Computed values

bare Mo(110), surface Mo atom (bonded to 10 Mo, and to C of the adsorbate; level with the adsorbate-free surface's top heavy atom) beside intact adsorbed CO, coverage 0.89 per nm²
functional: RPBE ΔSCF on r²SCAN+rVV10 geometries
EB(Mo 3d5/2) (EF = 0, calibrated to one experimental line): 227.76 eV
Mo 3d5/2 binding energy shift relative to the substrate peak: -0.13 eV